{"formula": "In2S (diindium sulfide)", "sg": "Pn-3m", "xc": "GGA-PBE", "lowest optical phonon frequency at Γ (imaginary shown as negative) [cm-1]": -196.7}
{"formula": "Ag4As4Se7S", "sg": "R3m", "xc": "SevenNet-l3i5 (machine-learned potential)", "lowest optical phonon frequency at Γ (imaginary shown as negative) [cm-1]": -55.20}
{"formula": "La4P2O3", "sg": "P-6m2", "xc": "MACE-MPA-0 (machine-learned potential)", "lowest optical phonon frequency at Γ (imaginary shown as negative) [cm-1]": -73.56}
{"formula": "lead indium oxide PbIn2O4", "sg": "Cc", "xc": "MACE-MPA-0 (machine-learned potential)", "lowest optical phonon frequency at Γ (imaginary shown as negative) [cm-1]": 15.00}
{"formula": "yttrium scandium gallium nitride YSc2GaN4", "sg": "R3m", "xc": "PET-OMAD-S (machine-learned potential)", "lowest optical phonon frequency at Γ (imaginary shown as negative) [cm-1]": 90.19}
{"formula": "B4 magnesium monoxide", "case": "-2.4% [1-100] uniaxial strain, lateral dimensions fixed", "xc": "GGA-PBEsol", "lowest optical phonon frequency at Γ (imaginary shown as negative) [cm-1]": 183.1}
{"formula": "In2Ga2SSe3", "sg": "P3m1", "case": "biaxially strained by +1% in the (0001) plane", "xc": "PBE+D3(BJ)", "lowest optical phonon frequency at Γ (imaginary shown as negative) [cm-1]": 20.19}
{"formula": "InAlSb2", "sg": "R3m", "case": "+6.75% shear strain between [11-20] and [0001]", "xc": "PBE+D3", "lowest optical phonon frequency at Γ (imaginary shown as negative) [cm-1]": 38.23}
{"formula": "Sn2GeSi", "sg": "P-4m2", "xc": "PBE+D3", "lowest optical phonon frequency at Γ (imaginary shown as negative) [cm-1]": 56.59}
{"formula": "palladium cobalt silicide PdCoSi", "sg": "Amm2", "xc": "PET-OMat-S (machine-learned potential)", "lowest optical phonon frequency at Γ (imaginary shown as negative) [cm-1]": 72.63}
{"formula": "TaSe2 (tantalum(IV) selenide)", "case": "two-dimensional crystal", "xc": "GGA-PBE", "lowest optical phonon frequency at Γ (imaginary shown as negative) [cm-1]": 140.3}
{"formula": "MgSnN2 (magnesium tin nitride)", "sg": "P3m1", "case": "at the lattice parameters of MgGeN2", "xc": "r²SCAN", "lowest optical phonon frequency at Γ (imaginary shown as negative) [cm-1]": 95.35}
{"formula": "Pd-Ni compound PdNi3", "sg": "Pmmm", "xc": "GGA-PBE", "lowest optical phonon frequency at Γ (imaginary shown as negative) [cm-1]": 117.5}
{"formula": "Ti2CO2", "sg": "I-4m2", "case": "at 3 GPa", "xc": "GGA-PBEsol", "lowest optical phonon frequency at Γ (imaginary shown as negative) [cm-1]": 153.9}
{"formula": "coesite (silicon(IV) oxide)", "sg": "C2/c", "case": "biaxially strained by -4.5% in the (001) plane", "xc": "non-SCC DFTB (tight binding)", "lowest optical phonon frequency at Γ (imaginary shown as negative) [cm-1]": 93.27}
{"formula": "Ga4P3Sb", "sg": "R3m", "xc": "PET-OMAD-S (machine-learned potential)", "lowest optical phonon frequency at Γ (imaginary shown as negative) [cm-1]": 45.43}
{"formula": "lanthanum scandium aluminum oxide LaScAl2O6", "sg": "Imm2", "xc": "SevenNet-l3i5 (machine-learned potential)", "lowest optical phonon frequency at Γ (imaginary shown as negative) [cm-1]": -107.0}
{"formula": "scandium bismuth aluminum oxide ScBiAl2O6", "sg": "R3", "case": "uniaxially strained by +0.8% along [0001]", "xc": "GGA-PBE", "lowest optical phonon frequency at Γ (imaginary shown as negative) [cm-1]": 128.7, "direction-averaged optical dielectric constant": 5.216, "directionally averaged long-wavelength refractive index": 2.284, "double refraction (n_e − n_o)": -0.025}
{"formula": "AsAlO3", "sg": "R3m", "xc": "GGA-PBE", "lowest optical phonon frequency at Γ (imaginary shown as negative) [cm-1]": 248.2, "direction-averaged optical dielectric constant": 3.949, "directionally averaged long-wavelength refractive index": 1.987, "double refraction (n_e − n_o)": -0.061}
{"formula": "Al2AsSb", "sg": "P3m1", "case": "biaxially strained by +2% in the (0001) plane", "xc": "GGA-PBEsol", "lowest optical phonon frequency at Γ (imaginary shown as negative) [cm-1]": 51.63}
{"formula": "PdNi7", "sg": "P2/m", "xc": "MACE-MPA-0 (machine-learned potential)", "lowest optical phonon frequency at Γ (imaginary shown as negative) [cm-1]": 88.56}
{"formula": "platinum nickel arsenide PtNiAs", "sg": "P4/nmm", "xc": "PET-OMat-S (machine-learned potential)", "lowest optical phonon frequency at Γ (imaginary shown as negative) [cm-1]": 31.03}
{"formula": "Cd2SSe", "sg": "P3m1", "case": "pressure: 2 GPa", "xc": "PBE+D4", "lowest optical phonon frequency at Γ (imaginary shown as negative) [cm-1]": 25.65}
{"formula": "trigonal tellurium", "sg": "P3121", "case": "biaxially strained by -2% in the (0001) plane", "xc": "PET-MAD-S 1.6+D3(BJ) (machine-learned potential)", "lowest optical phonon frequency at Γ (imaginary shown as negative) [cm-1]": 82.91}
{"formula": "WMoSi4", "sg": "Cmmm", "case": "-1.5% biaxial strain in the (100) plane", "xc": "LDA", "lowest optical phonon frequency at Γ (imaginary shown as negative) [cm-1]": 181.6}
{"formula": "Cd3PBi", "sg": "Cmme", "xc": "PET-OMat-S (machine-learned potential)", "lowest optical phonon frequency at Γ (imaginary shown as negative) [cm-1]": -70.01}
{"formula": "Mg-Pd-Zn compound Mg2PdZn", "sg": "P4/mmm", "case": "-3% [110] uniaxial strain, lateral dimensions fixed", "xc": "GGA-PBE", "lowest optical phonon frequency at Γ (imaginary shown as negative) [cm-1]": 125.7}
{"formula": "zinc gallium oxide Zn4Ga2O7", "sg": "P63/mmc", "xc": "MACE-MPA-0 (machine-learned potential)", "lowest optical phonon frequency at Γ (imaginary shown as negative) [cm-1]": 25.32}
{"formula": "B2 cobalt monoaluminide", "case": "uniaxially strained by +1.5% along [111]", "xc": "EAM (force field)", "lowest optical phonon frequency at Γ (imaginary shown as negative) [cm-1]": 343.1}
{"formula": "strontium hafnium indium carbide Sr3Hf3In2C2", "sg": "P-4m2", "xc": "PET-OMat-S (machine-learned potential)", "lowest optical phonon frequency at Γ (imaginary shown as negative) [cm-1]": -300.2}
{"formula": "Pd-Pt compound Pd2Pt3", "sg": "I4/mmm", "xc": "SevenNet-0 (machine-learned potential)", "lowest optical phonon frequency at Γ (imaginary shown as negative) [cm-1]": 52.11}
{"formula": "scandium aluminum nitride Sc2AlN3", "sg": "I-4m2", "xc": "vdW-DF-cx", "lowest optical phonon frequency at Γ (imaginary shown as negative) [cm-1]": 172.4}